DFT results

Si3CGe2 [Cm] was studied in GGA-PBEsol, where its electronic DOS in a window of about ±0.4 eV centered on the Fermi energy equals 0.145 states/eV per atom.
KCo2Zn9 [P6/mmm] was studied in GGA-PBEsol, where its electronic DOS in a window of about ±0.4 eV centered on the Fermi energy equals 0.538 states/eV per atom.
HfW<sub>2</sub>TiO<sub>8</sub> [Pmmm] (under biaxial strain of -1.6% in the (010) plane) was studied in r²SCAN, where its electronic DOS in a window of about ±0.4 eV centered on the Fermi energy equals 0.552 states/eV per atom, its elastic strain energy equals 11.34 meV per atom and its mean in-plane stress σ<sub>∥</sub> (positive = tensile) equals -10.04 GPa.
InB<sub>2</sub>N<sub>3</sub> [R32] was studied in rev-vdW-DF2, where its electronic DOS in a window of about ±0.4 eV centered on the Fermi energy equals 0.274 states/eV per atom.